CO adsorbed at the bare (010) face of β-Ga2O3, molecular adsorption, coverage 0.73 nm⁻²
functional: r2SCAN+rVV10
remark: the surface is metastable, as it has a lower form; a bond of the surface opens
shortest bond length between an C atom of the adsorbate and an Ga atom of the surface: 2.02 angstrom
shortest bond length between an O atom of the adsorbate and an Ga atom of the surface: 1.94 angstrom
shortest bond length between an C atom of the adsorbate and an O atom of the surface: 1.29 angstrom
largest-magnitude change in C-O bond length on adsorption (signed): 0.143 angstrom

CO on an amorphous InGaZnO4 film surface with [OH] = 6.9 nm⁻², molecular adsorption, coverage 0.86 nm⁻²
functional: r2SCAN+rVV10
remark: one small patch, and a learned potential made the glass; the surface is metastable, as it has a lower form; at best metastable, as a reacted form is lower in r2SCAN+rVV10; a bond of the surface opens
shortest bond length between an C atom of the adsorbate and an Ga atom of the surface: 2.00 angstrom
shortest bond length between an C atom of the adsorbate and an O atom of the surface: 1.36 angstrom
largest-magnitude change in C-O bond length on adsorption (signed): 0.076 angstrom